Crystal	Symmetry	Functional	Result
NiGeF₆	P-31c	HSE06 hybrid DFT	computed E_gap 6.34 eV
MgVFe₄	F-43m	r2SCAN meta-GGA	Mg atomic magnetic moment μ(Mg) -0.13 μB; V atomic magnetic moment μ(V) -2.42 μB; Fe atomic magnetic moment μ(Fe) 2.59 μB